Calculated properties

[r²SCAN+rVV10] C14H15BrN2O2 (space group C2): formation energy from the elements = -0.16 eV per atom